First-principles data

Calculations on ZnCd5S4Te2 (space group P1) with r²SCAN yield a computed energy gap of 1.0 eV.